Computed values

formula & space group & measured & theory & heat of formation [eV per atom] \\
\hline
Sc$_2$PtGa$_3$ & P3m1, no. 156 & - & r2SCAN+SOC & -0.9 \\
VSi$_4$C$_5$ & P3m1, no. 156 & - & r²SCAN & -0.2 \\
WMoPt$_2$Al$_4$ & Pmmm, no. 47 & - & r²SCAN & -0.4 \\
MgMoO$_4$ & I4$_1$/amd, no. 141 & MgMoO4 (C2/m): formation enthalpy = -1400.8 kJ/mol (298 K) & GGA-PBEsol & -2.3 \\